Simulation summary

We ran DFT-LDA on Pb substituting for Bi (site 1 of 2) in ScBi2FeO6 (R3) (1 in 6) and found that its total spin magnetic moment of the cell is 14 μB and its maximum site-projected spin moment is 4.085 μB.

When the (100) surface plane of VO$_2$(R) (film 4.6 angstroms in thickness) is calculated with GGA-PBE, the γ$_{surf}$ is 0.61 J m⁻².

When the (010) surface of NbW2Mo3 (Amm2) (4.5 Å film) is calculated with GGA-PBE, the γ$_{surf}$ is 2.81 J m⁻².

When a sheet of 2H-SnS2 (P-3m1) (3 layers) is calculated with DFT-LDA, the energy of cleavage is 0.17 J m⁻².